Computed values

compound	space group	case	theory	volume [Å³ per atom]
BeMgZn2S4	P-42m	-	r2SCAN meta-GGA	18.9
calcium peroxide	Cmcm, no. 63	(001)-plane biaxial strain: -1.5%	AM05	13.8